Calculated properties

Compound	Case	Method	Remark	Standard Gibbs free energy change at 25 °C [kJ mol⁻¹]
the aqueous conversion of [Hf(H2O)8]⁴⁺ (square antiprismatic, singlet) to [Hf(H2O)9]⁴⁺ (tricapped trigonal prismatic, singlet)	balanced by liquid water	ωB97M-V/SMD//B3LYP-D4 with no outer waters	not checked against measurements	25.0
aqueous conversion of [WO2(C4H4O6)(OH)]⁻ (distorted octahedral, singlet, ligand bound by 1 alcohol O and 2 carboxyl O, protonated at alcohol O and carboxyl O) to [WO(C4H3O6)(OH)2]⁻ (octahedral, singlet, ligand bound by 2 alcohol O and 1 carboxyl O, protonated at carboxyl O)	balanced by liquid water; ligand, in any protonation state: L-tartrate	r2SCAN-D4/SMD//B3LYP-D4 with no outer waters	not checked against measurements	-2.4
aqueous conversion of [Ce(NH2O)(H2O)6]²⁺ (distorted dodecahedral, doublet, ligand bound by 1 O on N and 1 amine N) to [Ce(NH2O)(H2O)7]²⁺ (capped square antiprismatic, doublet, ligand bound by 1 O on N and 1 amine N)	balanced by liquid water; ligand, in any protonation state: hydroxylamine	LC-ωPBE-D3(BJ)/SMD//B3LYP-D4 with no outer waters	not checked against measurements	6.6
aqueous conversion of [Zr(O2)2(H2O)4] (distorted dodecahedral, singlet, ligand bound by 4 O) to [Zr(HO2)(O2)(OH)(H2O)2] (pentagonal bipyramidal, singlet, ligand bound by 3 O and 1 OH, protonated at coordinated O)	balanced by liquid water; ligand, in any protonation state: peroxide	LC-ωPBE-D3(BJ)/SMD//B3LYP-D4 with no outer waters	not checked against measurements	0.5
the aqueous conversion of [Cu(C2H3N3)(OH)] (linear, singlet, ligand bound by 1 ring N, protonated at ring N) to [Cu(C2H2N3)(H2O)] (linear, singlet, ligand bound by 1 ring N)	balanced by liquid water; ligand, in any protonation state: 1,2,4-triazole	ωB97M-V/SMD//B3LYP-D4 with 12 explicit outer waters and a learned potential's vibrations	not checked against measurements; unsure by about 10 kJ/mol	3.0
aqueous conversion of [In(C2H7NO)(H2O)4]³⁺ (octahedral, singlet, ligand bound by 1 alcohol OH and 1 amine N, protonated at coordinated alcohol O) to [In(C2H8NO)(OH)(H2O)4]³⁺ (octahedral, singlet, ligand bound by 1 alcohol OH, protonated at amine N and coordinated alcohol O)	balanced by liquid water; ligand, in any protonation state: ethanolamine	PBE0-D3(BJ)/SMD//B3LYP-D4 with no outer waters	not checked against measurements	3.8
aqueous conversion of [Y(H2O)8]³⁺ (square antiprismatic, singlet) to [Y(H2O)9]³⁺ (tricapped trigonal prismatic, singlet)	water gained or lost referenced to the liquid	LC-ωPBE-D3(BJ)/SMD//B3LYP-D4 with no outer waters	not checked against measurements	20.9
the aqueous conversion of [Sc(NH3)(H2O)7]³⁺ (square antiprismatic, singlet) to [Sc(NH3)(H2O)6]³⁺ (capped trigonal prismatic, singlet)	balanced by liquid water	PBE0-D3(BJ)/SMD//B3LYP-D4 with no outer waters	not checked against measurements	-12.6
the aqueous conversion of [NbO(C3H2O4)(OH)(H2O)2] (distorted octahedral, singlet, ligand bound by 2 carboxyl O) to [NbO(C3H3O4)(OH)2(H2O)] (octahedral, singlet, ligand bound by 2 carboxyl O, protonated at carboxyl O)	balanced by liquid water; ligand, in any protonation state: malonate	PBE0-D3(BJ)/SMD//B3LYP-D4 with no outer waters	not checked against measurements	1.3
the aqueous conversion of [Cd(C2H4NO2)(H2O)4]⁺ (octahedral, singlet, ligand bound by 1 amine N and 1 carboxyl O) to [Cd(C2H4NO2)(H2O)3]⁺ (trigonal bipyramidal, singlet, ligand bound by 1 amine N and 1 carboxyl O)	balanced by liquid water; ligand, in any protonation state: glycinate	PBE0-D3(BJ)/SMD//B3LYP-D4 with no outer waters	not checked against measurements	3.7
aqueous conversion of [Ti(H2O)6]³⁺ (octahedral, doublet) to [Ti(H2O)7]³⁺ (capped trigonal prismatic, doublet)	water gained or lost referenced to the liquid	ωB97M-V/SMD//B3LYP-D4 with 12 explicit outer waters and a learned potential's vibrations	not checked against measurements; unsure by about 10 kJ/mol	13.0
aqueous conversion of [MoO3(H3SiO4)]⁻ (tetrahedral, singlet, ligand bound by 1 O, protonated at O ×3) to [MoO3(H3SiO4)(H2O)]⁻ (trigonal bipyramidal, singlet, ligand bound by 1 O, protonated at O ×3)	balanced by liquid water; ligand, in any protonation state: silicate	PBE0-D3(BJ)/SMD//B3LYP-D4 with no outer waters	not checked against measurements	23.3